Simulation summary

bare Ir(111) surface, ordered monolayer of the thiol C11H24OS (R-SH → RS* + ½ H2, R = 11-hydroxyundecyl), 4.49 molecules per nm², 2 per cell
functional: optB88-vdW on rev-vdW-DF2 geometries
remark: not checked against measurements; noisy by about 0.05 eV
bare-substrate work function: 5.77 eV